{"compound": "pristine Pt(111)", "system": "surface Pt atom (bonded to 9 Pt, and to In of the adsorbate; level with the adsorbate-free surface's top heavy atom; one of 3 alike) beside reacted InMe3 (split into CH3In (on Pt) and 2 × CH3 (on Pt)), surface coverage 0.94 nm⁻²", "method": "RPBE ΔSCF on r²SCAN+rVV10 geometries", "remark": "its lab check passed, but had no case like this; other products may be lower", "Pt 4f7/2 core-level binding energy relative to EF (calibrated against one experimental peak) [eV]": 70.98, "ΔBE(Pt 4f7/2) vs. the substrate peak [eV]": -0.08}